At the DFT (LDA) level, ordered Ta₁.₅Nb₁.₅C₂P in R32 (remark: doubtful: it includes the strain energy of another functional's geometry) shows a mixing energy relative to TaNbC₂ and TaNbP₂ in the P6̄m2 structure of 229.4 meV/atom.